When thermal ALD of Ru on Ru(0001) from [RuCl2(CO)3]2, then HCOOH (doses: 10 Pa for 2 s then 100 Pa for 10 s, with 5 s purges) is calculated with a mean-field microkinetic model on RPBE//rev-vdW-DF2 (worse than guessing on published processes) (remark: this model missed its lab check; the model has no sink for the precursor's carbon, so any that stays limits growth; self-limited growth), the net per-cycle Ru growth at 300 °C is 0.49 atoms/nm².